WMoC in #29, +1.6% uniaxial strain along [001]; r2SCAN meta-GGA; lattice constant a: 6.057 Å; lattice constant b: 4.695 Å; lattice constant c: 5.297 Å; density: 12.87 g/cm³; mean distance to the nearest neighbour: 2.105 Å; shortest distance from C to its first shell of neighbours: 2.102 Å
WVO4 in #109, -1.5% uniaxial strain along [100]; r2SCAN meta-GGA; lattice constant c: 5.650 Å; density: 7.958 g/cm³; mean distance to the nearest neighbour: 1.921 Å; shortest distance from V to its first shell of neighbours: 1.856 Å; longest distance from V to its first shell of neighbours: 2.159 Å; mean transverse strain: 0.397 %
hexagonal diamond (C); GW (G0W0 from PBE); calculated band gap: 4.6 eV [experiment: C (diamond, Fd-3m): band gap 5.5 eV (300 K)]
CaPdSb in P63/mmc, on the lattice of SrPdSb; MS1; density of states within about 0.2 eV of the Fermi level: 0.787 states/eV per atom